NbNiPt [C2/c], +1.5% biaxial strain in the (001) plane; DFT (r2SCAN) (remark: without LO-TO splitting); maximum zone-center phonon frequency (no LO-TO splitting): 272 cm^-1
LaAgPt2Zn2 [Cccm]; DFT (PBEsol); volume: 18 Å^3/atom
cubic ThO2, -0.75% uniaxial strain along [111]; MS0; strain energy: 0.587 meV atom⁻¹; uniaxial stress σ (positive in tension): -1.561 GPa
BaAgAsO4 [Cmcm]; vdW-DF-cx; formation energy: -1.7 eV atom⁻¹